Computed values

Within DFT-PBE, Ni3Sn [Pmmn, orthorhombic] (remark: doubtful) is found to have a DOS near EF (about ±0.2 eV) of 0.644 states/eV per atom.
a (110)-oriented vanadium surface [Im-3m, cubic] (6.3 Å thick film) was studied in DFT-PBEsol, where its DOS near EF (about ±0.2 eV) equals 1.574 states/eV per atom.
The (10-10) surface of VMoO2 [P-3m1] (4.7 Å film) was studied in DFT-PBEsol (remark: doubtful: the cells may differ in a second way, such as a distortion that only some of them made, so their differences needn't come from the stated change), where its DOS near EF (about ±0.2 eV) equals 0.416 states/eV per atom.
Within DFT-PBEsol, a (001) thin film of indium (thickness ~11 Å, Al replacing the outermost In atoms) (remark: doubtful: the k-mesh, or the interpolation on it, may be too coarse) is found to have a DOS near EF (about ±0.2 eV) of 0.450 states/eV per atom.
A (11-20)-oriented surface of silver subfluoride (Ag2F) (7.6 Å thick film) was studied in r2SCAN+SOC, where its DOS near EF (about ±0.2 eV) equals 0.114 states/eV per atom.
Within DFT (LDA), a (111)-oriented fluorite-type PtSn2 surface [Fm-3m, cubic] (7.6 Å thick film) is found to have a DOS near EF (about ±0.2 eV) of 0.500 states/eV per atom.
Within DFT-r2SCAN, a (0001)-oriented Pb3Sn surface [P63/mmc, hexagonal] (11.3 Å thick film) is found to have a DOS near EF (about ±0.2 eV) of 0.499 states/eV per atom.
a (110)-oriented RuNiAl2 surface [P4/mmm, tetragonal] (6.3 Å thick film) was studied in DFT-PBE, where its DOS near EF (about ±0.2 eV) equals 0.483 states/eV per atom.
Within DFT-PBEsol, a (110)-oriented RuIrCo3 surface [I4mm, tetragonal] (3.7 Å thick film) is found to have a DOS near EF (about ±0.2 eV) of 1.533 states/eV per atom, a degree of spin polarisation around EF of -37.77 % and a largest on-site spin moment of 1.786 μB.
The (11-20) surface of TaNbC2 [P-6m2] (7.4 Å film) was studied in DFT-PBE, where its DOS near EF (about ±0.2 eV) equals 0.525 states/eV per atom.
Within RPBE, a (110)-oriented ordered K0.5Na0.5Au surface [P4/mmm, tetragonal] (8.0 Å thick film) is found to have a DOS near EF (about ±0.2 eV) of 0.135 states/eV per atom.
a (001)-oriented W2Mo surface [Fmmm, orthorhombic] (6.7 Å thick film) was studied in DFT-PBE, where its DOS near EF (about ±0.2 eV) equals 0.912 states/eV per atom.
Within r2SCAN+rVV10, a (111)-oriented tungsten surface (10.0 Å thick film) is found to have a DOS near EF (about ±0.2 eV) of 0.583 states/eV per atom.
Within optB88-vdW, the (111) surface of Ru [Fm-3m] (15.2 Å film) is found to have a DOS near EF (about ±0.2 eV) of 1.226 states/eV per atom.
a (110)-oriented tantalum monocarbide surface [F-43m, cubic] (10.2 Å thick film) was studied in r2SCAN+rVV10, where its DOS near EF (about ±0.2 eV) equals 0.354 states/eV per atom.
a (11-20)-oriented RuIr surface [P-6m2, hexagonal] (5.4 Å thick film) was studied in DFT-PBE, where its DOS near EF (about ±0.2 eV) equals 1.562 states/eV per atom.